| formula | system | functional | remark | result |
|---|---|---|---|---|
| the transition state of the gas-phase ligand exchange Ti(CH3)Cl3 + AlH3 → TiHCl3 + AlH2(CH3) | singlet path, step 1 of 2 | ωB97X-D3(BJ) | - | Al-C distance (bond that the reaction forms) 2.78 Å; Al-C Mayer bond order (bond that the reaction forms) 0.12 |
| the product complex of the gas-phase ligand exchange Sc(MeCp)3 + AlH3 → ScH(MeCp)2 + AlH2(MeCp) | singlet | ωB97X-D3(BJ) | - | Al-C distance (bond that the reaction forms) 2.06 Å; Al-C Mayer bond order (bond that the reaction forms) 1.45 |
| gaseous AlMe2Cl(PMe3) | - | PBE0-D3(BJ) | - | Al-C distance (centre to ligand) 1.964 Å; Al-Cl distance (centre to ligand) 2.180 Å; Al-P distance (centre to ligand) 2.462 Å; intrinsic atomic orbital charge on the central Al 0.89 e; Bader charge on the central Al 2.33 e |
| the product complex of the gas-phase ligand exchange Zn(CH3)2 + AlCl3 → Zn(CH3)Cl + Al(CH3)Cl2 | singlet | ωB97X-D3(BJ) | - | Al-C distance (bond that the reaction forms) 1.93 Å; Al-C Mayer bond order (bond that the reaction forms) 1.14 |
| the reactant complex of the gas-phase reaction Al(CH3)3 + HOSiH2OSiH2OH → Al(OSiH2OSiH2OH)(CH3)2 + CH4 | singlet; second reactant: a molecular model of a pair of neighbouring silanols; surface modeled: silica | ωB97X-D3(BJ) | - | Al-C distance (bond that the reaction breaks) 1.99 Å; Al-C Mayer bond order (bond that the reaction breaks) 0.99; H-O distance (bond that the reaction breaks) 0.97 Å; H-O Mayer bond order (bond that the reaction breaks) 0.89; Al-O distance (bond that the reaction forms) 2.02 Å; Al-O Mayer bond order (bond that the reaction forms) 0.42 |
| gaseous Al(CH3CH(CH2)CH3)F2 | - | PBE0-D3(BJ) | - | Al-C distance (centre to ligand) 1.94 Å; Al-F distance (centre to ligand) 1.648 Å; intrinsic atomic orbital charge on the central Al 1.52 e; Bader charge on the central Al 2.44 e |
| transition state of the gas-phase ligand exchange IrCp(CO)2 + AlH3 → IrH(CO)2 + AlH2Cp | step 1 of the 2-step singlet mechanism | ωB97X-D3(BJ) | - | Al-C distance (bond that the reaction forms) 2.40 Å; Al-C Mayer bond order (bond that the reaction forms) 0.40 |
| gaseous AlMeCl2(SMe2) | - | PBE0-D3(BJ) | - | Al-C distance (centre to ligand) 1.941 Å; Al-Cl distance (centre to ligand) 2.142 Å; Al-S distance (centre to ligand) 2.427 Å; intrinsic atomic orbital charge on the central Al 0.91 e; Bader charge on the central Al 2.37 e |
| intermediate of the gas-phase ligand exchange Ru(EtCp)(dmpd) + AlH3 → RuH(EtCp) + AlH2(dmpd) | singlet, with both the old and the new bonds; dmpd: 2,4-dimethylpentadienyl | ωB97X-D3(BJ) | - | Al-C distance (bond that the reaction forms) 1.97 Å; Al-C Mayer bond order (bond that the reaction forms) 1.06 |
| gaseous Al(vinyl)Cl2⁺ | doublet, cation of: dichloro(vinyl)aluminium | ωB97X-D3(BJ) | - | Al-C distance (center to ligand) 2.060 Å; Al-Cl distance (center to ligand) 2.029 Å; smallest C-Al-Cl angle 110 degrees; largest C-Al-Cl angle 113 degrees; Cl-Al-Cl angle 137 degrees |
| the reactant complex of the gas-phase ligand exchange Ni(CH2CHCH2)Cp + Al(CH3)3 → Ni(CH2CHCH2)(CH3) + Al(CH3)2Cp | singlet | ωB97X-D3(BJ) | - | Al-C distance (bond that the reaction forms) 2.93 Å; Al-C Mayer bond order (bond that the reaction forms) 0.19 |
| the gas-phase protolysis AlH(CH3)2 + HCOOH → AlH(HCOO)(CH3) + CH4 | - | ωB97X-D3(BJ) | - | Al-C distance (reacting bond in the first reactant) 1.95 Å; Al-C Mayer bond order (reacting bond in the first reactant) 1.06; Hirshfeld charge on the Al in the first reactant 0.55 e; H-O distance (reacting bond in the second reactant) 0.97 Å; H-O Mayer bond order (reacting bond in the second reactant) 0.95 |
| TS for the homogeneous vapor-phase exchange of ligands that converts Rh(CH2CHCH2)3 and Al(CH3)2Cl into Rh(CH2CHCH2)2Cl and Al(CH2CHCH2)(CH3)2 | step 1 of the 2-step singlet mechanism | ωB97X-D3(BJ) | - | Al-C distance (bond that the reaction forms) 2.10 Å; Al-C Mayer bond order (bond that the reaction forms) 0.69 |
| gaseous AlMe2(OPh) | - | PBE0-D3(BJ) | - | Al-C distance (centre to ligand) 1.945 Å; Al-O distance (centre to ligand) 1.712 Å; intrinsic atomic orbital charge on the central Al 1.28 e; Bader charge on the central Al 2.36 e |
| intermediate of the gas-phase ligand exchange Ir(C2H4)2Cp + AlH3 → IrH(C2H4)2 + AlH2Cp | singlet state, old and new bonds both present | ωB97X-D3(BJ) | - | Al-C distance (bond that the reaction forms) 1.98 Å; Al-C Mayer bond order (bond that the reaction forms) 1.19 |
| the reactant complex of the gas-phase reaction Al(CH3CH(CH3)O)(CH3)2 + Si(OH)2(OSiH3)2 → Al(OSi(OH)(OSiH3)2)(CH3CH(CH3)O)(CH3) + CH4 | singlet; second reactant: a molecular model of a geminal silanol; surface modeled: silica | ωB97X-D3(BJ) | - | Al-C distance (bond that the reaction breaks) 1.96 Å; Al-C Mayer bond order (bond that the reaction breaks) 1.10; H-O distance (bond that the reaction breaks) 0.97 Å; H-O Mayer bond order (bond that the reaction breaks) 0.90; Al-O distance (bond that the reaction forms) 1.97 Å; Al-O Mayer bond order (bond that the reaction forms) 0.50 |
| product complex of the gas-phase ligand exchange Ru(C2H5)Cp(CO)2 + AlI3 → RuCpI(CO)2 + Al(C2H5)I2 | total electron spin 0 | ωB97X-D3(BJ) | - | Al-C distance (bond that the reaction forms) 1.95 Å; Al-C Mayer bond order (bond that the reaction forms) 1.08 |
| the reactant complex of the gas-phase reaction Al(CH3)3 + SiH3OSiOSiH3 → Al(Si(CH3)(OSiH3)2)(CH3)2 | singlet; second reactant: a molecular model of a twofold Si, which is a silylene; surface modeled: silica | ωB97X-D3(BJ) | - | Al-C distance (bond that the reaction breaks) 2.06 Å; Al-C Mayer bond order (bond that the reaction breaks) 0.74; Al-Si distance (bond that the reaction forms) 2.82 Å; Al-Si Mayer bond order (bond that the reaction forms) 0.12; Si-C distance (bond that the reaction forms) 2.45 Å; Si-C Mayer bond order (bond that the reaction forms) 0.40 |
| reactant complex of the gas-phase ligand exchange Pt(MeCp)(CH3)3 + AlCl3 → Pt(MeCp)(CH3)2Cl + Al(CH3)Cl2 | total electron spin 0 | ωB97X-D3(BJ) | - | Al-C distance (bond that the reaction forms) 2.35 Å; Al-C Mayer bond order (bond that the reaction forms) 0.36 |
| intermediate formed when Ga(C2H5)3 undergoes gas-phase ligand exchange with AlH3 to yield GaH(C2H5)2 and AlH2(C2H5) | singlet state, old and new bonds both present | ωB97X-D3(BJ) | - | Al-C distance (bond that the reaction forms) 2.12 Å; Al-C Mayer bond order (bond that the reaction forms) 0.62 |
| gaseous Al(vinyl)Cl2⁻ | doublet, anion of: dichloro(vinyl)aluminium | ωB97X-D3(BJ) | - | Al-C distance (center to ligand) 1.984 Å; Al-Cl distance (center to ligand) 2.209 Å; C-Al-Cl angle 108 degrees; Cl-Al-Cl angle 108 degrees |
| gaseous AlMe2(OMe)⁻ | doublet, anion of: methoxodimethylaluminium | ωB97X-D3(BJ) | the ion is at best metastable | Al-C distance (center to ligand) 1.999 Å; Al-O distance 1.775 Å; C-Al-C angle 113 degrees; smallest C-Al-O angle 107 degrees; largest C-Al-O angle 110 degrees |
| gas-phase reaction Al(CH3)3 + SiH3OSiOSiH3 → Al(Si(CH3)(OSiH3)2)(CH3)2 | second reactant: a molecular model of a twofold Si, which is a silylene; surface modeled: silica | ωB97X-D3(BJ) | the new group bends back onto the metal, which a surface may not allow | Al-C distance (broken bond, in the product) 3.80 Å; Al-C Mayer bond order (broken bond, in the product) 0.00; Al-Si distance (new bond in the product) 2.46 Å; Al-Si Mayer bond order (new bond in the product) 0.85; Si-C distance (new bond in the product) 1.86 Å; Si-C Mayer bond order (new bond in the product) 1.17 |
| product complex of the gas-phase ligand exchange Pt(CH3)3Cp + AlH3 → PtH(CH3)3 + AlH2Cp | total electron spin 0 | ωB97X-D3(BJ) | - | Al-C distance (bond that the reaction forms) 2.05 Å; Al-C Mayer bond order (bond that the reaction forms) 1.02 |
| the transition state of the gas-phase protolysis AlH(CH3)2 + HI → AlH(CH3)I + CH4 | singlet path | ωB97X-D3(BJ) | - | Al-C distance (breaking bond) 2.03 Å; Al-C Mayer bond order (breaking bond) 0.85; H-I distance (breaking bond) 1.73 Å; H-I Mayer bond order (breaking bond) 0.68; Al-I distance (forming bond) 2.85 Å; Al-I Mayer bond order (forming bond) 0.39 |
| gaseous Al(CH3CH(CH2)CH3)Cl2 | - | PBE0-D3(BJ) | - | Al-C distance (centre to ligand) 1.938 Å; Al-Cl distance (centre to ligand) 2.091 Å; intrinsic atomic orbital charge on the central Al 1.05 e; Bader charge on the central Al 2.33 e |
| the reactant complex of the gas-phase reaction Al(CH3)3 + SiH(NH2)3 → AlH(CH3)2 + Si(CH3)(NH2)3 | singlet; second reactant: a molecular model of a hydride on nitride; surface modeled: silicon nitride | ωB97X-D3(BJ) | - | Al-C distance (bond that the reaction breaks) 1.98 Å; Al-C Mayer bond order (bond that the reaction breaks) 1.03; Si-H distance (bond that the reaction breaks) 1.48 Å; Si-H Mayer bond order (bond that the reaction breaks) 0.97; Al-H distance (bond that the reaction forms) 3.59 Å; Al-H Mayer bond order (bond that the reaction forms) 0.00 |
| the transition state of the gas-phase reaction Al(CH3)3 + Si(OOH)(OSiH3)3 → Al(OOSi(OSiH3)3)(CH3)2 + CH4 | singlet path; second reactant: a molecular model of a hydroperoxide; surface modeled: silica | ωB97X-D3(BJ) | another of the model's groups binds in the highest saddle, which may lie too low | Al-C distance (breaking bond) 2.13 Å; Al-C Mayer bond order (breaking bond) 0.65; H-O distance (breaking bond) 1.26 Å; H-O Mayer bond order (breaking bond) 0.40; Al-O distance (forming bond) 2.63 Å; Al-O Mayer bond order (forming bond) 0.05 |
| gaseous AlCpCl⁺ | singlet, cation of: chloro(cyclopentadienyl)aluminium | ωB97X-D3(BJ) | - | Al-C distance (center to ligand) 2.106 Å; Al-Cl distance 2.023 Å; Cl-Al-Cp angle 180 degrees |
| pre-reactive complex for gas-phase ligand exchange between In(CH3)3 and AlH(CH3)2 to form InH(CH3)2 and Al(CH3)3 | total electron spin 0 | ωB97X-D3(BJ) | - | Al-C distance (bond that the reaction forms) 2.12 Å; Al-C Mayer bond order (bond that the reaction forms) 0.67 |
| gaseous AlMe(SiMe3) | name: methyl(trimethylsilyl)aluminium | ωB97X-D3(BJ) | - | Al-C distance (center to ligand) 1.971 Å; Al-Si distance 2.469 Å; C-Al-Si angle 116 degrees |
| gaseous AlMeCl2(NMe3) | - | PBE0-D3(BJ) | - | Al-C distance (centre to ligand) 1.948 Å; Al-Cl distance (centre to ligand) 2.142 Å; Al-N distance (centre to ligand) 2.033 Å; intrinsic atomic orbital charge on the central Al 0.99 e; Bader charge on the central Al 2.40 e |